Computed values

Q: What does DFT-LDA give for Zr4LiN4Cl4 [#166] (+1.5% (0001) biaxial strain, out-of-plane dimension fixed)?
A: The density of states within about 0.4 eV of the Fermi energy is 0.152 states/eV per atom.

Q: What does GGA-PBEsol give for RuTaS4 [#14]?
A: The density of states within about 0.4 eV of the Fermi energy is 0.479 states/eV per atom.

Q: What does GGA-PBEsol give for Ti2Zr3HfN6 [#164] (under uniaxial strain of +3% in the [11-20] direction)?
A: The density of states within about 0.4 eV of the Fermi energy is 0.348 states/eV per atom, the strain energy per atom is 11.18 meV atom⁻¹ and the uniaxial tensile stress (negative in compression) is 10.85 GPa.

Q: What does r²SCAN give for TiTaWCo9 [P3m1] (-1.2% uniaxial strain along [0001])?
A: The density of states within about 0.4 eV of the Fermi energy is 0.824 states/eV per atom, the strain energy per atom is 2.582 meV atom⁻¹ and the uniaxial tensile stress (negative in compression) is -5.836 GPa.

Task: estimate the r²SCAN result for Co7Ge2Si2 [#156].
Answer: density of states within about 0.4 eV of the Fermi energy 0.795 states/eV per atom, spin polarization near the Fermi level -42.80 % and highest spin magnetic moment among all atomic sites 1.531 μB

Task: estimate the PBEsol+U result for AuInO [#67].
Answer: density of states within about 0.4 eV of the Fermi energy 0.137 states/eV per atom

Q: What does GGA-PBE give for ordered Hf0.25Ti0.75Si [#11] (+3% (001) biaxial strain, out-of-plane dimension fixed)?
A: The density of states within about 0.4 eV of the Fermi energy is 0.450 states/eV per atom, the strain energy per atom is 26.55 meV atom⁻¹ and the ⟨σ∥⟩ (tension positive) is 9.000 GPa.

Task: estimate the PW91 result for IrTa3O8 [#10] (remark: doubtful).
Answer: density of states within about 0.4 eV of the Fermi energy 0.332 states/eV per atom

Task: estimate the SCAN result for V4TiC3 [#194] (pressure: 5 GPa).
Answer: density of states within about 0.4 eV of the Fermi energy 0.676 states/eV per atom

Experimentally, Pt3Mn (Cu3Au type, Pm-3m) has an ordered moment of 3.64 μB (for Mn).
Task: estimate the GGA-PBEsol result for Pt3Mn [#123] (remark: not the ground state).
Answer: density of states within about 0.4 eV of the Fermi energy 0.896 states/eV per atom and highest spin magnetic moment among all atomic sites 3.561 μB

Task: estimate the r²SCAN result for In3Ag12Au [#47] (under uniaxial strain of +0.8% in the [010] direction).
Answer: density of states within about 0.4 eV of the Fermi energy 0.278 states/eV per atom, strain energy per atom 0.265 meV atom⁻¹ and uniaxial tensile stress (negative in compression) 0.647 GPa

Task: estimate the GGA-PBEsol result for Nb2CN [#6].
Answer: density of states within about 0.4 eV of the Fermi energy 0.384 states/eV per atom

Task: estimate the GGA-PBEsol result for Au2O3Cl [#166] (remark: doubtful).
Answer: density of states within about 0.4 eV of the Fermi energy 0.861 states/eV per atom

Q: What does DFT-LDA give for Sb10Te3 [#166]?
A: The density of states within about 0.4 eV of the Fermi energy is 0.208 states/eV per atom.

Q: What does GGA-PBE give for IrTi5Hf2Si8 [#6]?
A: The density of states within about 0.4 eV of the Fermi energy is 0.486 states/eV per atom.

Task: estimate the rev-vdW-DF2 result for NiAuAg6In4 [Cm] (-1% biaxial strain in the (010) plane).
Answer: density of states within about 0.4 eV of the Fermi energy 0.353 states/eV per atom

Q: What does GFN1-xTB (tight binding) give for ReMo2TiS8 [#25] (under biaxial strain of -1% in the (010) plane)?
A: The density of states within about 0.4 eV of the Fermi energy is 0.587 states/eV per atom.

Q: What does GGA-PBE give for MoNbV2O8 [#65]?
A: The density of states within about 0.4 eV of the Fermi energy is 0.503 states/eV per atom, the spin polarization near the Fermi level is 58.09 % and the highest spin magnetic moment among all atomic sites is 1.408 μB.

Q: What does DFT-LDA give for ReTiS3Se [#156] (under biaxial strain of -1% in the (0001) plane) (remark: doubtful)?
A: The density of states within about 0.4 eV of the Fermi energy is 0.589 states/eV per atom.

Task: estimate the WC result for Cu3CdS4 [#156].
Answer: density of states within about 0.4 eV of the Fermi energy 0.666 states/eV per atom

Task: estimate the GGA-PBE result for FeCoB2 [P21/m].
Answer: density of states within about 0.4 eV of the Fermi energy 0.700 states/eV per atom, spin polarization near the Fermi level -48.98 % and highest spin magnetic moment among all atomic sites 1.054 μB

Q: What does DFT-LDA give for Zn7Nb6 [#166] (under biaxial strain of -3% in the (0001) plane)?
A: The density of states within about 0.4 eV of the Fermi energy is 0.632 states/eV per atom and the ⟨σ∥⟩ (tension positive) is -11.27 GPa.

Q: What does LAK give for Pt2WSi3 [#26]?
A: The density of states within about 0.4 eV of the Fermi energy is 0.188 states/eV per atom.

Q: What does rSCAN give for fcc nickel (magnetic ordering: ferromagnetic) (remark: doubtful: the average over energy may be far from the value at the Fermi level itself, and can even change the other way)?
A: The density of states within about 0.4 eV of the Fermi energy is 1.229 states/eV per atom and the spin polarization near the Fermi level is -75.83 %.